Simulation summary

1. AlIrO₄ (#65): PBEsol (remark: without LO-TO splitting) highest zone-center phonon frequency 818 cm-1
2. AlNiGe (#216): PET-OMAD-S (machine-learned potential) (remark: without LO-TO splitting) highest zone-center phonon frequency 294 cm-1